Computed values

Task: estimate the MS0 result for Sc₂Zr₂Fe₂SiGe₃ [No. 8] (remark: doubtful: it includes the strain energy of another functional's geometry).
Answer: E_mix (ref. ScZrFeGe₂ and ScZrFeSi₂, both C2/m) -12.16 meV per atom